DFT results

Calculations on P4mm PbTiO3(100) on Fd-3m ZnAl2O4(100) with r2SCAN+rVV10 yield a shortest film–substrate distance of 1.84 Å and a potential step due to the interface dipole of -1.63 eV. With r2SCAN+rVV10 with HSE06 band edges, we obtain for Ag(001) on ZrO2(−111) (baddeleyite structure) a Schottky barrier to the conduction band of 1.21 eV. With a dielectric-dependent hybrid+SOC, we obtain for the LaAl0.75Ga0.25O3/PbTiO3 heterojunction on LaAl0.75Ga0.25O3(001) a VBO (LaAl0.75Ga0.25O3 relative to PbTiO3) of -1.529 eV, a calculated bandgap of LaAl0.75Ga0.25O3 of 5.932 eV and a calculated bandgap of PbTiO3 of 2.160 eV. Calculations on WZr on amorphous HfO2 with r2SCAN meta-GGA (remark: a learned potential made the glass) yield a work function of the separated electrode of 3.346 eV and an ideal work of separation with unrelaxed surfaces of 3.030 J/m^2.